## tetragonal AgZn2InTe4 (No. 121)
r2SCAN+rVV10 and r2SCAN results
stiffness coefficient c11: 63.5 GPa
stiffness coefficient c12: 40.4 GPa
stiffness coefficient c13: 41.2 GPa
stiffness coefficient c33: 64.7 GPa
stiffness coefficient c44: 25.0 GPa
stiffness coefficient c66: 25.3 GPa